First-principles data

Calculations on TaPd2Au in Pmmm with r2SCAN meta-GGA yield a CIE 1976 lightness of 78, a redness (a*) of -3, a CIE b* of 2 and a chroma C* of 3.
With r2SCAN meta-GGA, we obtain for Ba2ScTeO6 in Fm-3m a CIE 1976 lightness of 39, a redness (a*) of -1, a CIE b* of -8 and a chroma C* of 8.